First-principles data

unsupported (001) nanosheet comprising 6 cationic layers of m-Hf0.5Zr0.5O2 (P21/c), alternating planes of hafnium and zirconium, subjected to a biaxial strain of +3%, pristine surfaces; r2SCAN+rVV10 (remark: not checked against measurements); surface formation energy (mean of both faces, relative to the equally strained crystal): 1.94 J/m^2; energy relative to the unstrained bulk monoclinic (P21/c) phase: 651.9 meV per cation; total energy of the uncleaved crystal at matching strain relative to that of undeformed monoclinic bulk (space group P21/c): 81.1 meV per cation; absolute electrostatic potential energy difference between the vacuum regions on either side of the slab: 0.02 eV
a free-standing (001) film of 6 cation layers cut from polar orthorhombic (Pca21) HfO2, polar axis c, with 1 × (OH⁻ added on the positive face and H⁺ added on the negative face) per 26 Å² cell; one-shot HSE06 on r2SCAN+rVV10 orbitals and geometries (remark: not checked against measurements); surface formation energy (mean of both faces, relative to the crystal and free H2O at 0 K): 1.28 J/m^2; E − E_ref (ref.: bulk monoclinic P21/c with isolated H2O at 0 K): 421.2 meV per cation; energy of the parent bulk crystal relative to the bulk monoclinic (P21/c) phase: 71.9 meV per cation